{"compound": "intermetallic RuPt", "space_group": "#123", "system": "using the FePt cell parameters", "method": "DFT-PBEsol", "lowest optical-branch frequency at the BZ center (negative for an imaginary mode) [cm-1]": 191.0}
{"compound": "TaVAl2", "space_group": "P4/mmm", "method": "r2SCAN+SOC", "formation energy from the elements [eV per atom]": -0.3}
{"compound": "SrCuAl3", "space_group": "Fmm2", "method": "PET-MAD-S 1.6 (machine-learned potential)", "max. Γ phonon freq. (computed cell) [cm-1]": 299.8}
{"compound": "In5As3O3", "space_group": "Pmm2", "method": "DFT (r2SCAN)", "crystallographic density Dx [g/cc]": 5.005, "average nearest-neighbor distance [Å]": 2.236, "a-axis lattice constant [Å]": 3.971, "b-axis length [Å]": 12.05, "c-axis lattice parameter [Å]": 5.874, "average bond length from O to its 2 closest atoms [Å]": 2.084}
{"compound": "AlB₂P₂Sb", "space_group": "#156", "method": "BEEF-vdW", "remark": "doubtful", "conduction-band effective mass [m_0]": 0.23}
{"compound": "intermetallic Mn₃FeNi₂", "space_group": "#123", "system": "biaxial ε∥ = -1.5%, (110) plane", "method": "PBEsol+DMFT", "calculated bandgap [eV]": 0.0}
{"compound": "LaRuGeN", "space_group": "#129", "method": "DFT-PBEsol", "lowest optical-branch frequency at the BZ center (negative for an imaginary mode) [cm-1]": 84.12, "phonon-limited in-plane resistivity ρab at 300 K [μΩ cm]": 35.16, "c-axis ρe-ph at 300 K [μΩ cm]": 118.9, "electron-phonon interaction constant lambda": 0.376, "electron mean free path at 300 K [nm]": 5.367}
{"compound": "ordered Ga₀.₂₅Al₀.₇₅Sb₀.₇₅As₀.₂₅", "space_group": "#25", "method": "DFT (r2SCAN)", "remark": "without LO-TO splitting", "highest phonon wavenumber at q = 0 (without LO–TO splitting) [cm-1]": 347}
{"compound": "LuLiSSe", "space_group": "R-3m", "method": "r2SCAN+D4", "V/N [A^3/atom]": 21}
{"compound": "Al₃Ga₂N₄As", "space_group": "#160", "method": "SevenNet-l3i5 (machine-learned potential)", "remark": "doubtful: it relaxed to a cell whose proportions differ from the given one's by over 8%", "formation energy from the elements [eV per atom]": -0.8}
{"compound": "SnSi3", "space_group": "P3m1", "system": "-3% uniaxial strain along [0001], other dimensions held", "method": "GFN1-xTB (tight binding)", "E_strained − E_unstrained [meV per atom]": 10.86, "uniaxial stress (tension positive) [GPa]": -4.932}
{"compound": "Pd4S", "space_group": "P-421c", "system": "+3.6% uniaxial strain along [100]", "method": "DFT (r2SCAN)", "V/N [A^3/atom]": 15}
{"compound": "Rb2GeF2Cl4", "space_group": "C2/m", "method": "hybrid DFT (HSE06)", "calculated bandgap [eV]": 4.7}
{"compound": "potassium sodium phosphide (KNa₂P)", "space_group": "#59", "method": "hybrid DFT (HSE06)", "V/N [A^3/atom]": 28}
{"compound": "beryllium zinc selenide (Be₃ZnSe₄)", "space_group": "#215", "system": "P = 4 GPa", "method": "DD-r2SCANH", "calculated minimum vertical band gap [eV]": 3.910}
{"compound": "lithium scandium nickel silicide (LiScNiSi)", "space_group": "#216", "method": "MACE-MPA-0+D3(BJ) (machine-learned potential)", "V/N [A^3/atom]": 13}
{"compound": "Nb2MoPd", "space_group": "P4/mmm", "method": "hybrid DFT (HSE06)", "calculated bandgap [eV]": 0.0}
{"compound": "BeAg2TiSe4", "space_group": "I-4", "system": "at 1 GPa", "method": "SevenNet-0 (machine-learned potential)", "V/N [A^3/atom]": 24}
{"compound": "YAlWO6", "space_group": "P312", "method": "DFT (r2SCAN)", "conduction-band effective mass [m_0]": 1.21}
{"compound": "ordered Ga₀.₆₂₅Al₀.₃₇₅P", "space_group": "#156", "method": "DSH", "calculated minimum vertical band gap [eV]": 2.676}
{"compound": "Y₄Te₃SeS₃", "space_group": "#5", "method": "DFT (r2SCAN)", "V/N [A^3/atom]": 28}
{"compound": "LuGeNO₂", "space_group": "#74", "method": "MACE-MPA-0+D3(BJ) (machine-learned potential)", "formation energy from the elements [eV per atom]": -2.0}
{"compound": "VMoSi₃Ge", "space_group": "#8", "method": "DFT (r2SCAN)", "V/N [A^3/atom]": 13}
{"compound": "intermetallic Ta₄Nb₃", "space_group": "#139", "method": "DFT-PBEsol", "crystallographic density Dx [g/cc]": 13.52, "average nearest-neighbor distance [Å]": 2.835, "a-axis lattice constant [Å]": 3.277, "c-axis lattice parameter [Å]": 22.93, "Nb-site bond length averaged over the 8 nearest neighbours [Å]": 2.836}